Computed values

compound, symmetry, system, theory, result
orthorhombic ordered In0.5Al0.5P0.5As0.5, Pmm2, [001] axis strained uniaxially by -0.75%, PET-MAD-S 1.6 (machine-learned potential), volume 24 Å³/atom
trigonal LaCu2InO4, P-3m1, "(0001)-plane biaxial strain: +3%, cell clamped out of plane", AM05, "energy relative to the unstrained cell 17.10 meV/atom; mean in-plane stress, positive in tension 5.606 GPa"
monoclinic ordered Mg0.25Zn0.5Cd0.25S0.75Se0.25, Cm, -, PET-OMAD-S (machine-learned potential), volume 22 Å³/atom
tetragonal LaTi5Al4, P4/mmm, -, PBEsol, lowest optical phonon at the zone centre (negative if imaginary) 70.09 cm⁻¹